Computed values

DFT (LDA) gives ordered Hf0.5Zr0.5(11-22) surface (No. 187) a work function Φ of 3.88 eV. DFT-r2SCAN gives Ga2Zr2Sc(221) surface (No. 127) a work function Φ of 3.86 eV. r²SCAN+rVV10 gives the (010) surface of Sr3NiZn2 (Pnma) (no spin) a work function Φ of 2.77 eV. DFT-r2SCAN gives the (312) surface of W2B (ditungsten boride) (No. 140) a work function Φ of 4.58 eV.